Computed values

Crystal & Case & Method & Nearest surface Ir distance from adsorbate C [Å] & d$_{max}$(C-C) within the adsorbate [Å] & Longest intra-adsorbate C-H bond length [Å] \\
\hline
CHCHC on O/Ir(211) at an O precoverage of 5.5 atoms/nm² & 1.09 nm² cell & rev-vdW-DF2 & 1.98 & 1.45 & 1.10 \\